Simulation summary

Compound	Symmetry	System	Method	Remark	Result
ordered Hf0.75Zr0.25NCl	No. 8	two-dimensional (2D) nanosheet, 1-layer	optB88-vdW	-	ionization potential (IP) 7.02 eV
Tl6NbAsSe8	No. 215	-	LAK	-	electron band mass 0.45 m_0
tungsten disulfide	-	two-dimensional (2D) nanosheet	hybrid DFT (HSE06)	-	E_vac − E_CBM 3.80 eV
WSSe	No. 44	-	PET-MAD-S 1.6+D3(BJ) (machine-learned potential)	-	V/N 19.4 Å³/atom
Co8GeSi7	R3	Pt substituting for Co (site 4 of 4), 1 in 16	DFT (PBE)	doubtful: it includes the strain energy of another functional's geometry	energy of substitution 0.54 eV
ScInN2	R-3m	under -2% of biaxial strain in the (0001) plane ({111} on the underlying cubic axes)	DFT (PBEsol)	-	unit-cell edge length a 3.187 Å; lattice constant c 15.75 Å
BaZrO3	I4/mcm	N substituting for O (6-fold site), 16.7% N	DFT (LDA)	-	cell spin magnetic moment 1 μ_B; highest spin magnetic moment among all atomic sites 0.275 μ_B
In3AsSb2	P-3m1	(11-20) surface, 4.1 Å film	DFT (r2SCAN)	-	work function φ 4.27 eV